Relaxed structures from a DFT study of these cases:
- a 2-atom Ag cluster on α-cristobalite SiO2(101) with 2.4 OSiMe3 and 2.4 OH per nm²
- a single Ag adatom on α-cristobalite SiO2(101) with 2.4 OSiMe3 and 2.4 OH per nm²
- a 3-atom Ag cluster on α-cristobalite SiO2(101) with 2.4 OSiMe3 and 2.4 OH per nm²
- a 4-atom Ag cluster on α-cristobalite SiO2(101) with 2.4 OSiMe3 and 2.4 OH per nm²
- a 5-atom Ag cluster on α-cristobalite SiO2(101) with 2.4 OSiMe3 and 2.4 OH per nm²
- a 6-atom Ag cluster on α-cristobalite SiO2(101) with 2.4 OSiMe3 and 2.4 OH per nm²

They can include metastable forms and reference structures, such as a clean host or a free molecule. Learned potentials proposed many of the starting structures, and made any amorphous part.

A slab (Ag5C12H48O64Si36, net moment 1 μB), relaxed in r2SCAN+rVV10 with the first 40 atoms held:
165
Lattice="12.8567 0 0 -2.0524 12.6918 0 0 0 30.6" pbc="T T F"
H 7.08 2.814 2
H 3.353 5.987 2
H -0.375 9.16 2
H 8.755 12.333 2
H 1.73 0.184 2.474
H 10.859 3.357 2.474
H 7.132 6.53 2.474
H 3.405 9.703 2.474
O 5.86 1.102 3.332
O 2.133 4.275 3.332
O 11.262 7.448 3.332
O 7.535 10.621 3.332
Si 6.589 2.542 3.355
Si 2.862 5.715 3.355
Si -0.866 8.888 3.355
Si 8.264 12.061 3.355
Si 2.254 0.294 3.843
O 9.266 0.518 3.774
Si 11.383 3.467 3.843
O 5.539 3.691 3.774
Si 7.656 6.64 3.843
O 1.812 6.864 3.774
Si 3.929 9.813 3.843
O 10.942 10.037 3.774
O 0 2.816 3.898
O 9.129 5.989 3.898
O 5.402 9.162 3.898
O 1.675 12.335 3.898
Si 5.232 0.017 4.345
O 2.383 1.84 4.29
Si 1.505 3.19 4.345
O 11.512 5.013 4.29
Si 10.634 6.363 4.345
O 7.785 8.186 4.29
Si 6.907 9.536 4.345
O 4.058 11.358 4.29
O 7.806 2.577 4.414
O 4.078 5.75 4.414
O 0.351 8.923 4.414
O 9.48 12.096 4.414
Si 9.106 1.719 4.842
Si 5.377 4.893 4.838
Si 1.647 8.065 4.838
Si 10.777 11.237 4.841
O 10.407 2.675 4.867
O 6.679 5.85 4.867
O 2.954 9.018 4.866
O -0.773 12.187 4.867
O 5.241 0.659 5.834
O 1.553 3.855 5.82
O 10.689 6.998 5.829
O 6.907 10.154 5.849
O 8.935 1.096 6.322
O 5.2 4.266 6.311
O 1.434 7.455 6.311
O 10.562 10.626 6.321
O 0.516 1.95 7.207
Si 4.849 0.253 7.35
Si 1.14 3.437 7.325
O 9.607 5.159 7.32
Si 10.279 6.625 7.344
O 2.162 11.463 7.3
O 5.884 8.313 7.39
Si 6.52 9.793 7.378
O 3.661 6.912 7.628
O 11.155 0.591 7.728
O 7.41 3.752 7.722
Si 2.174 7.53 7.742
O -0.076 10.092 7.674
Si 9.658 1.19 7.763
Si 5.907 4.334 7.757
Si -1.564 10.707 7.756
O 0.058 4.475 7.923
O 9.2 7.701 7.87
O 3.75 1.253 7.984
O 5.446 10.833 7.988
Si 12.652 0.944 8.248
O 6.168 0.356 8.277
O 9.735 2.713 8.28
O 2.439 3.495 8.284
Si 8.892 4.087 8.284
O 5.966 5.854 8.3
O 11.571 6.68 8.306
Si 5.107 7.222 8.283
O 2.269 9.051 8.27
O 7.831 9.882 8.316
Si 1.403 10.408 8.264
O -1.438 12.232 8.278
O 8.78 0.309 8.799
O 5.04 3.429 8.764
O 1.32 6.654 8.785
O 10.415 9.848 8.822
Si 3.652 2.603 8.869
Si -0.048 5.79 8.857
Si 9.04 8.964 8.862
Si 5.331 12.172 8.883
O -0.132 1.726 9.654
O 8.873 4.735 9.772
O 4.967 7.814 9.786
O 1.331 10.941 9.792
H 0.633 11.559 10.048
H 12.24 1.39 10.428
O 3.418 2.283 10.43
O -0.259 5.429 10.407
H 3.015 5.432 10.441
O 8.794 8.483 10.365
O 5.07 11.882 10.443
H 6.36 2.3 10.529
H 8.485 4.212 10.478
H 4.631 7.213 10.459
H -0.134 8.473 10.618
H 4.681 4.938 10.84
H 10.991 8.133 10.802
H 8.061 1.91 10.871
H 6.933 6.204 10.861
H 5.942 9.52 11.032
Ag 8.357 12.441 10.963
Ag 10.706 10.953 11.105
C 3.658 5.007 11.219
C 7.042 1.897 11.281
C -0.898 8.075 11.294
H 4.196 0.27 11.444
H 0.627 3.494 11.385
Si 6.665 0.117 11.749
Si 3.099 3.29 11.722
Si -0.458 6.335 11.785
C 7.271 6.53 11.845
Si 7.957 8.267 11.783
C 6.607 9.521 11.892
H 7.045 10.521 11.986
H 2.677 11.349 11.966
C 1.306 3.088 12.132
H 3.652 5.675 12.082
C 2.822 12.423 12.108
H 1.141 2.002 12.177
H 7.033 2.553 12.155
H 10.163 5.397 12.161
H 8.016 5.818 12.204
H 1.845 7.087 12.242
H -0.916 8.721 12.177
Ag 10.418 2.041 12.425
H 6.424 6.493 12.535
Ag -0.117 11.894 12.61
C 11.093 5.412 12.734
Ag 12.366 0.281 12.784
H 11.427 4.371 12.848
C 1.093 6.523 12.798
H 6.004 9.346 12.788
H 5.117 2.672 13.085
H 1.053 3.486 13.117
H 1.535 5.593 13.145
H 2.596 12.682 13.145
C 4.047 2.793 13.245
H 9.937 7.834 13.246
C 9.114 8.546 13.214
H 9.538 9.556 13.19
H 6.638 12.466 13.196
C 5.553 12.392 13.298
H 3.649 1.872 13.673
H 10.891 5.807 13.731
H 0.827 7.117 13.679
H 5.304 11.399 13.674
H 3.908 3.581 13.991
H 7.303 0.428 14.059
H 8.552 8.45 14.148

A slab (Ag5C12H48O64Si36, net moment 1 μB), relaxed in PBEsol with the first 40 atoms held:
165
Lattice="12.8567 0 0 -2.0524 12.6918 0 0 0 30.6" pbc="T T F"
H 7.08 2.814 2
H 3.353 5.987 2
H -0.375 9.16 2
H 8.755 12.333 2
H 1.73 0.184 2.474
H 10.859 3.357 2.474
H 7.132 6.53 2.474
H 3.405 9.703 2.474
O 5.86 1.102 3.332
O 2.133 4.275 3.332
O 11.262 7.448 3.332
O 7.535 10.621 3.332
Si 6.589 2.542 3.355
Si 2.862 5.715 3.355
Si -0.866 8.888 3.355
Si 8.264 12.061 3.355
Si 2.254 0.294 3.843
O 9.266 0.518 3.774
Si 11.383 3.467 3.843
O 5.539 3.691 3.774
Si 7.656 6.64 3.843
O 1.812 6.864 3.774
Si 3.929 9.813 3.843
O 10.942 10.037 3.774
O 0 2.816 3.898
O 9.129 5.989 3.898
O 5.402 9.162 3.898
O 1.675 12.335 3.898
Si 5.232 0.017 4.345
O 2.383 1.84 4.29
Si 1.505 3.19 4.345
O 11.512 5.013 4.29
Si 10.634 6.363 4.345
O 7.785 8.186 4.29
Si 6.907 9.536 4.345
O 4.058 11.358 4.29
O 7.806 2.577 4.414
O 4.078 5.75 4.414
O 0.351 8.923 4.414
O 9.48 12.096 4.414
Si 1.648 8.065 4.844
Si 9.108 1.717 4.86
O 10.414 2.674 4.881
Si 5.379 4.892 4.856
O 6.686 5.849 4.881
O 2.96 9.017 4.884
Si 10.78 11.235 4.854
O -0.767 12.188 4.884
O 10.701 6.993 5.838
O 5.249 0.633 5.853
O 1.556 3.815 5.851
O 6.929 10.149 5.862
O 1.397 7.457 6.322
O 10.568 10.613 6.339
O 8.929 1.109 6.353
O 5.187 4.305 6.353
O 0.562 1.879 7.276
O 9.703 5.056 7.292
O 5.936 8.223 7.321
O 2.203 11.397 7.327
Si 4.883 0.199 7.375
Si 1.179 3.375 7.372
Si 10.328 6.548 7.35
Si 6.559 9.717 7.384
O 3.674 6.886 7.535
O 11.159 0.575 7.73
O 7.426 3.808 7.703
Si 2.18 7.481 7.735
O -0.054 10.052 7.681
Si 9.653 1.162 7.809
Si 5.904 4.337 7.808
Si -1.554 10.66 7.781
O 9.208 7.569 7.927
O 3.782 1.193 8.023
O 0.083 4.397 7.992
O 5.465 10.714 8.051
O 6.215 0.282 8.294
Si 12.647 0.896 8.314
O 2.486 3.443 8.333
Si 8.907 4.073 8.316
O 11.629 6.639 8.308
Si 5.088 7.211 8.265
O 2.309 8.993 8.323
O 7.866 9.776 8.345
Si 1.421 10.357 8.296
O 9.698 2.667 8.396
O 5.937 5.842 8.438
O -1.451 12.17 8.359
O 8.813 0.218 8.831
O 5.084 3.373 8.811
O 1.376 6.581 8.803
O 10.459 9.747 8.841
Si 3.694 2.537 8.93
Si -0.011 5.736 8.901
Si 9.082 8.86 8.899
Si 5.362 12.084 8.925
O -0.181 1.664 9.733
O 8.879 4.669 9.83
O 4.845 7.815 9.762
H 4.23 8.57 9.791
O 1.36 10.854 9.839
H 8.352 5.471 9.988
H 0.599 11.387 10.157
O 8.865 8.354 10.409
H 12.203 1.272 10.508
O 3.473 2.162 10.487
O -0.248 5.417 10.461
O 5.076 11.758 10.481
H 6.352 2.13 10.651
H -0.059 8.492 10.724
H 3.572 5.302 10.779
H 11.054 8.123 10.945
H 6.079 9.384 10.959
H 6.666 6.272 11.141
H 8.032 1.864 11.19
Ag 10.887 10.847 11.201
Ag 8.515 12.265 11.17
H 0.764 3.564 11.361
H 5.077 4.556 11.371
C -0.81 8.073 11.415
C 6.969 1.739 11.474
H 4.203 0.029 11.579
C 4.014 4.725 11.607
Si 4.619 12.626 11.842
Si 3.187 3.077 11.869
Si -0.33 6.325 11.862
Si 8.047 8.206 11.863
C 6.676 9.44 11.878
H 8.129 5.693 12.022
C 7.357 6.478 11.975
H 7.084 10.466 11.962
H 2.729 11.06 11.966
C 1.355 3.078 12.148
H 2.067 6.933 12.054
H 1.058 2.006 12.179
C 2.844 12.129 12.205
H -0.811 8.7 12.324
H 6.802 2.369 12.362
H 3.966 5.348 12.513
H 10.289 5.455 12.483
Ag 0.095 11.862 12.607
Ag 10.516 1.811 12.659
C 1.315 6.484 12.722
H 6.001 9.272 12.732
Ag 12.591 0.204 12.851
C 11.291 5.437 12.938
H 6.759 6.394 12.898
H 11.589 4.374 13.029
H 1.092 3.507 13.128
H 1.715 5.537 13.104
H 9.705 9.521 13.166
H 6.682 12.349 13.25
C 9.215 8.536 13.274
H 2.64 12.3 13.275
H 4.968 2.054 13.364
C 3.896 2.289 13.407
H 9.996 7.769 13.375
C 5.595 12.187 13.368
H 1.176 7.168 13.578
H 3.337 1.373 13.67
H 5.424 11.157 13.713
H 11.232 5.861 13.953
H 7.305 0.18 14.164
H 3.74 3.009 14.229
H 8.636 8.558 14.213

A slab (Ag5C12H48O64Si36, net moment 1 μB), relaxed in rev-vdW-DF2 with the first 40 atoms held:
165
Lattice="12.8567 0 0 -2.0524 12.6918 0 0 0 30.6" pbc="T T F"
H 7.08 2.814 2
H 3.353 5.987 2
H -0.375 9.16 2
H 8.755 12.333 2
H 1.73 0.184 2.474
H 10.859 3.357 2.474
H 7.132 6.53 2.474
H 3.405 9.703 2.474
O 5.86 1.102 3.332
O 2.133 4.275 3.332
O 11.262 7.448 3.332
O 7.535 10.621 3.332
Si 6.589 2.542 3.355
Si 2.862 5.715 3.355
Si -0.866 8.888 3.355
Si 8.264 12.061 3.355
Si 2.254 0.294 3.843
O 9.266 0.518 3.774
Si 11.383 3.467 3.843
O 5.539 3.691 3.774
Si 7.656 6.64 3.843
O 1.812 6.864 3.774
Si 3.929 9.813 3.843
O 10.942 10.037 3.774
O 0 2.816 3.898
O 9.129 5.989 3.898
O 5.402 9.162 3.898
O 1.675 12.335 3.898
Si 5.232 0.017 4.345
O 2.383 1.84 4.29
Si 1.505 3.19 4.345
O 11.512 5.013 4.29
Si 10.634 6.363 4.345
O 7.785 8.186 4.29
Si 6.907 9.536 4.345
O 4.058 11.358 4.29
O 7.806 2.577 4.414
O 4.078 5.75 4.414
O 0.351 8.923 4.414
O 9.48 12.096 4.414
Si 9.107 1.715 4.862
O 10.417 2.673 4.893
Si 5.378 4.89 4.862
O 6.689 5.849 4.892
Si 1.647 8.063 4.854
O 2.963 9.016 4.893
Si 10.777 11.232 4.861
O -0.765 12.185 4.894
O 1.551 3.835 5.846
O 10.697 7.002 5.841
O 5.249 0.647 5.852
O 6.928 10.157 5.864
O 1.4 7.454 6.335
O 10.54 10.604 6.342
O 8.921 1.088 6.351
O 5.183 4.285 6.355
O 0.541 1.874 7.225
O 9.658 5.062 7.27
Si 10.292 6.557 7.349
O 5.915 8.22 7.313
O 2.173 11.388 7.288
Si 4.848 0.197 7.363
Si 1.144 3.381 7.359
Si 6.532 9.722 7.383
O 3.66 6.877 7.593
O 11.156 0.534 7.747
O 7.413 3.756 7.739
O -0.077 10.01 7.662
Si 9.652 1.144 7.804
Si 5.893 4.311 7.817
Si 2.161 7.476 7.766
Si -1.572 10.636 7.784
O 9.162 7.58 7.917
O 3.723 1.18 8.002
O 0.029 4.393 7.974
O 5.419 10.722 8.029
O 6.164 0.286 8.314
Si 12.659 0.885 8.287
O 2.437 3.446 8.343
Si 8.91 4.056 8.312
O 11.576 6.635 8.337
Si 5.096 7.202 8.285
Si 1.394 10.358 8.281
O 9.728 2.658 8.375
O 5.948 5.825 8.434
O 2.279 8.992 8.365
O 7.82 9.791 8.374
O -1.431 12.158 8.351
O 8.782 0.219 8.827
O 5.044 3.354 8.805
O 1.337 6.568 8.814
Si 3.646 2.523 8.923
Si -0.055 5.722 8.911
Si 9.04 8.862 8.913
O 10.42 9.75 8.851
Si 5.322 12.082 8.925
O -0.129 1.681 9.697
O 8.92 4.649 9.834
O 4.911 7.81 9.793
O 1.294 10.917 9.808
H 4.332 8.588 9.87
H 8.388 5.443 10.013
H 0.697 11.662 9.998
O 8.815 8.349 10.423
H 12.206 1.355 10.465
O 3.425 2.132 10.479
O -0.271 5.391 10.474
O 5.066 11.757 10.488
H 6.199 2.128 10.615
H 3.374 5.297 10.68
H -0.062 8.49 10.711
H 11.056 8.121 10.892
H 7.919 1.889 10.998
H 6.1 9.526 11.036
Ag 8.295 12.471 11.036
H 6.649 6.215 11.098
H 4.944 4.613 11.168
Ag 10.651 11.031 11.256
C 6.892 1.764 11.386
H 0.701 3.49 11.388
C -0.825 8.068 11.387
C 3.9 4.757 11.483
H 2.075 12.67 11.61
Si 3.144 3.084 11.848
Si 4.571 12.654 11.835
Si -0.354 6.327 11.867
Si 8 8.167 11.881
C 7.293 6.435 11.963
C 6.652 9.434 11.975
H 2.709 11.052 11.998
H 8.058 5.651 12.066
H 2.041 6.956 12.087
H 1.047 1.953 12.222
C 1.313 3.026 12.17
H 7.086 10.418 12.213
C 2.816 12.127 12.21
H 6.805 2.421 12.265
H -0.851 8.708 12.284
Ag 10.309 2.157 12.38
H 3.908 5.402 12.373
H 10.279 5.391 12.468
C 1.284 6.512 12.751
H 5.934 9.18 12.771
C 11.269 5.428 12.947
H 6.647 6.368 12.854
Ag 12.173 0.343 12.997
H 1.062 3.465 13.147
H 11.612 4.387 13.08
H 1.686 5.583 13.169
Ag -0.437 11.678 13.205
H 5.006 2.211 13.345
C 9.161 8.451 13.316
H 9.606 9.458 13.283
H 2.6 12.293 13.276
H 6.641 12.401 13.279
C 3.927 2.39 13.402
H 9.97 7.715 13.381
C 5.554 12.268 13.382
H 1.125 7.215 13.585
H 3.426 1.464 13.721
H 5.353 11.256 13.76
H 11.162 5.874 13.947
H 7.267 0.292 14.15
H 3.756 3.14 14.194
H 8.572 8.383 14.247

A slab (Ag5C12H48O64Si36, net moment 1 μB), relaxed in PBEsol with the first 40 atoms held:
165
Lattice="12.8567 0 0 -2.0524 12.6918 0 0 0 30.6" pbc="T T F"
H 7.08 2.814 2
H 3.353 5.987 2
H -0.375 9.16 2
H 8.755 12.333 2
H 1.73 0.184 2.474
H 10.859 3.357 2.474
H 7.132 6.53 2.474
H 3.405 9.703 2.474
O 5.86 1.102 3.332
O 2.133 4.275 3.332
O 11.262 7.448 3.332
O 7.535 10.621 3.332
Si 6.589 2.542 3.355
Si 2.862 5.715 3.355
Si -0.866 8.888 3.355
Si 8.264 12.061 3.355
Si 2.254 0.294 3.843
O 9.266 0.518 3.774
Si 11.383 3.467 3.843
O 5.539 3.691 3.774
Si 7.656 6.64 3.843
O 1.812 6.864 3.774
Si 3.929 9.813 3.843
O 10.942 10.037 3.774
O 0 2.816 3.898
O 9.129 5.989 3.898
O 5.402 9.162 3.898
O 1.675 12.335 3.898
Si 5.232 0.017 4.345
O 2.383 1.84 4.29
Si 1.505 3.19 4.345
O 11.512 5.013 4.29
Si 10.634 6.363 4.345
O 7.785 8.186 4.29
Si 6.907 9.536 4.345
O 4.058 11.358 4.29
O 7.806 2.577 4.414
O 4.078 5.75 4.414
O 0.351 8.923 4.414
O 9.48 12.096 4.414
Si 9.105 1.721 4.847
O 10.418 2.669 4.883
Si 5.379 4.891 4.859
O 6.688 5.846 4.881
Si 1.651 8.069 4.853
O 2.964 9.017 4.881
Si 10.779 11.233 4.865
O -0.769 12.192 4.883
O 10.684 6.989 5.845
O 5.28 0.631 5.853
O 1.533 3.791 5.864
O 6.945 10.146 5.857
O 8.867 1.124 6.33
O 5.175 4.297 6.352
O 1.42 7.513 6.355
O 10.578 10.636 6.361
O 0.531 1.866 7.34
O 9.662 5.036 7.254
O 5.932 8.194 7.285
O 2.17 11.376 7.262
Si 4.883 0.167 7.354
Si 1.167 3.358 7.386
Si 10.287 6.531 7.35
Si 6.55 9.69 7.365
O 11.108 0.584 7.634
O 7.397 3.785 7.722
O 3.648 6.974 7.658
Si 9.599 1.156 7.772
Si 5.876 4.323 7.818
Si 2.141 7.538 7.807
O -0.097 10.095 7.781
Si -1.618 10.65 7.847
O 3.76 1.155 7.983
O 0.054 4.345 8.033
O 9.163 7.527 7.958
O 5.426 10.684 7.988
O 6.165 0.211 8.34
Si 12.553 0.867 8.302
O 2.472 3.412 8.342
Si 8.887 4.064 8.302
O 11.583 6.584 8.318
Si 5.111 7.233 8.308
Si 1.389 10.432 8.331
O 9.69 2.656 8.386
O 5.896 5.822 8.445
O 7.825 9.752 8.359
O -1.559 12.163 8.445
O 2.189 9.028 8.471
O 8.776 0.206 8.779
O 5.058 3.343 8.808
O 1.326 6.565 8.798
O 10.389 9.711 8.849
Si 3.683 2.491 8.915
Si -0.046 5.709 8.919
Si 9.029 8.825 8.933
Si 5.36 12.027 8.906
O 12.422 1.444 9.837
O 8.911 4.646 9.817
O 5.025 7.84 9.813
O 1.365 11.156 9.808
H 1.252 12.129 9.802
H 4.671 8.739 9.927
H 12.092 2.351 9.97
H 8.467 5.488 10.011
O 3.441 2.016 10.435
O 8.748 8.336 10.432
H -0.017 8.431 10.423
O -0.255 5.357 10.48
O 5.178 11.644 10.46
H 7.804 2.077 10.818
H 11.167 8.133 10.94
H 6.083 1.706 11.11
H 4.064 5.001 11.21
C -0.642 8.081 11.261
H 9.966 0.218 11.429
H 2.354 6.839 11.436
C 7.098 1.616 11.528
H 1.063 3.708 11.536
H 6.39 9.795 11.562
Ag 0.072 0.002 11.729
H 5.438 3.99 11.723
H 7.136 5.905 11.698
Si -0.067 6.398 11.803
Si 5.503 12.53 11.863
Si 3.331 2.723 11.966
C 4.394 4.258 11.951
Si 8.207 8.132 12.004
Ag 0.1 11.027 11.988
H 8.865 5.691 12.129
H 5.739 8.237 12.114
H -0.508 8.794 12.104
H 0.997 2.079 12.297
C 1.531 3.056 12.289
C 7.968 6.306 12.303
C 1.72 6.571 12.297
C 6.557 8.957 12.255
C 7.33 12.467 12.255
H 7.709 11.45 12.437
H 7.14 2.209 12.457
H 2.127 5.664 12.765
H 4.379 4.749 12.937
H 9.765 9.865 12.905
H 3.414 11.659 12.907
H 10.717 5.676 12.984
H 1.791 7.397 13.028
H 9.588 0.369 13.162
H 3.364 0.566 13.183
H 4.999 1.297 13.177
C 3.925 1.518 13.243
C 11.797 5.666 13.194
C 9.458 8.838 13.185
C 4.475 11.748 13.202
H 1.384 3.502 13.285
H 10.37 8.227 13.255
H 6.505 9.35 13.284
H 12.096 4.62 13.373
H 7.679 6.167 13.359
H 4.84 10.734 13.428
H -0.884 6.236 14.122
Ag -1.424 11.684 14.085
H 4.519 12.339 14.131
H 3.724 1.936 14.243
H 9.011 8.886 14.193
Ag 0.919 10.405 14.499
Ag -0.675 11.045 16.532

A slab (Ag5C12H48O64Si36, net moment 1 μB), relaxed in rev-vdW-DF2 with the first 40 atoms held:
165
Lattice="12.8567 0 0 -2.0524 12.6918 0 0 0 30.6" pbc="T T F"
H 7.08 2.814 2
H 3.353 5.987 2
H -0.375 9.16 2
H 8.755 12.333 2
H 1.73 0.184 2.474
H 10.859 3.357 2.474
H 7.132 6.53 2.474
H 3.405 9.703 2.474
O 5.86 1.102 3.332
O 2.133 4.275 3.332
O 11.262 7.448 3.332
O 7.535 10.621 3.332
Si 6.589 2.542 3.355
Si 2.862 5.715 3.355
Si -0.866 8.888 3.355
Si 8.264 12.061 3.355
Si 2.254 0.294 3.843
O 9.266 0.518 3.774
Si 11.383 3.467 3.843
O 5.539 3.691 3.774
Si 7.656 6.64 3.843
O 1.812 6.864 3.774
Si 3.929 9.813 3.843
O 10.942 10.037 3.774
O 0 2.816 3.898
O 9.129 5.989 3.898
O 5.402 9.162 3.898
O 1.675 12.335 3.898
Si 5.232 0.017 4.345
O 2.383 1.84 4.29
Si 1.505 3.19 4.345
O 11.512 5.013 4.29
Si 10.634 6.363 4.345
O 7.785 8.186 4.29
Si 6.907 9.536 4.345
O 4.058 11.358 4.29
O 7.806 2.577 4.414
O 4.078 5.75 4.414
O 0.351 8.923 4.414
O 9.48 12.096 4.414
Si 9.103 1.719 4.851
O 10.42 2.669 4.893
Si 5.378 4.888 4.866
O 6.689 5.846 4.892
Si 1.649 8.065 4.861
O 2.965 9.017 4.892
Si 10.779 11.229 4.874
O -0.767 12.191 4.893
O 5.276 0.654 5.843
O 10.676 7.007 5.841
O 1.544 3.801 5.861
O 6.925 10.153 5.861
O 8.853 1.106 6.328
O 5.172 4.28 6.358
O 1.411 7.49 6.359
O 10.579 10.617 6.369
O 9.567 5.081 7.229
O 2.096 11.415 7.237
Si 4.815 0.21 7.332
O 0.454 1.899 7.319
Si 10.214 6.572 7.337
O 5.836 8.236 7.298
Si 1.104 3.389 7.372
Si 6.475 9.73 7.369
O 11.076 0.527 7.662
O 3.606 6.902 7.724
Si 9.583 1.153 7.773
O 7.365 3.724 7.787
Si 5.854 4.313 7.837
Si 2.112 7.524 7.825
O 3.68 1.226 7.901
O -0.02 4.416 7.939
O 9.089 7.6 7.898
O -0.123 10.057 7.852
Si -1.637 10.65 7.87
O 5.352 10.754 7.956
Si 12.53 0.869 8.303
O 9.727 2.675 8.337
Si 8.875 4.061 8.296
O 11.482 6.622 8.349
Si 5.084 7.221 8.327
Si 1.385 10.435 8.328
O 6.071 0.271 8.355
O 2.368 3.447 8.394
O 5.927 5.834 8.423
O 2.219 9.041 8.433
O 7.73 9.796 8.396
O -1.538 12.181 8.426
O 8.702 0.266 8.792
O 4.973 3.386 8.83
O 1.233 6.618 8.832
Si 3.603 2.513 8.904
Si -0.13 5.729 8.899
Si 8.952 8.861 8.929
O 10.314 9.758 8.875
Si 5.28 12.085 8.899
O 12.407 1.443 9.839
O 8.947 4.649 9.815
O 5.025 7.807 9.85
O 1.425 11.154 9.813
H 1.286 12.122 9.845
H 12.028 2.328 9.987
H 8.44 5.45 10.028
H 4.582 8.659 10
O 3.38 1.965 10.41
O -0.342 5.286 10.438
O 8.673 8.312 10.414
O 5.093 11.72 10.461
H -0.167 8.366 10.574
H 7.675 2.188 10.692
H 10.981 8.008 10.893
H 5.976 1.796 11.041
H 3.78 5.005 11.148
H 9.865 0.556 11.331
H 6.728 6.024 11.285
C -0.87 7.962 11.321
H 6.302 9.831 11.32
C 6.999 1.739 11.436
H 0.884 3.548 11.459
H 5.213 4.093 11.67
H 2.114 6.758 11.69
Si -0.314 6.256 11.827
Ag 10.708 12.387 11.766
Si 5.455 12.669 11.818
Si 3.189 2.692 11.932
C 4.157 4.294 11.899
Si 7.989 8.079 11.932
Ag 0.135 10.946 11.996
H 8.261 5.562 12.098
C 7.442 6.294 12.078
H 7.747 11.663 12.148
C 7.308 12.67 12.122
H 0.88 1.927 12.219
C 1.364 2.92 12.222
H -0.845 8.632 12.198
C 6.496 9.175 12.177
H 7.054 2.365 12.342
H 5.594 8.569 12.345
C 1.421 6.458 12.492
H 10.399 5.317 12.659
H 4.114 4.796 12.878
C 11.425 5.393 13.049
H 1.819 5.562 12.982
H 6.898 6.19 13.031
H 3.437 11.778 12.962
H 3.445 0.524 13.123
H 9.587 0.463 13.087
H 9.66 9.506 13.097
H 6.649 9.807 13.062
C 3.838 1.547 13.25
H 1.183 3.364 13.213
H 11.787 4.371 13.237
H 1.408 7.277 13.233
C 4.492 11.93 13.237
H 4.932 1.498 13.282
H 10.072 7.788 13.317
C 9.239 8.498 13.253
H 4.898 10.954 13.534
H 11.392 5.922 14.013
Ag -1.428 11.414 14.144
H 4.52 12.589 14.118
H 3.485 1.9 14.233
H 8.726 8.503 14.229
Ag 1.002 10.122 14.467
Ag -0.666 10.544 16.555
